| formula | system | theory | remark | quadrupole interaction constant eQV_zz/h for zirconium-91 [MHz] | asymmetry parameter of the electric-field-gradient (EFG) tensor | Voronoi spin population of the atom [electrons] | PAW-sphere s spin population of the atom [electrons] | local p-channel spin population (PAW-sphere projection) [electrons] | d contribution to the site's PAW-sphere spin magnetisation [electrons] |
|---|---|---|---|---|---|---|---|---|---|
| monoclinic zirconia | oxygen–hafnium defect pair (Oᵢ–Hf_Zr), charge -1, spin 1/2, about C1 symmetry, nucleus: Zr with 8 O at 2.07 to 2.33 Å, 2.11 Å from the atom with the most spin | HSE06 | this charge is never the stable one | 25.4 | 0.18 | -0.018 | -0.004 | -0.001 | -0.014 |